Ir2Co8Ni [No. 12] was studied in r2SCAN, where its calculated band gap equals 0.00 eV.